At the r2SCAN meta-GGA level, ScGaO3 in R32 (remark: doubtful: it includes the strain energy of another functional's geometry) shows an energy per atom referenced to the R3c atomic arrangement of 16.72 meV/atom.